Computed values

[rev-vdW-DF2] reaction MoO(Cp)* → Mo(Cp)* + O* on Mo(111) (remark: this method missed its lab check): activation barrier from the adsorbed reactant = 0.65 eV